DFT results

We ran MACE-MPA-0+D3(BJ) (machine-learned potential) on the neutral point defect V(In) (next to 3 As and 1 Sb) in Al3In2As4Sb (space group #160) (30-atom cell, from the pure elements) and found that its formation energy is 2.0 eV.
We ran GGA-PBEsol on AgRbB2F8 (space group #38) and found that its ω_max(Γ) of the simulation cell is 1056 cm^-1.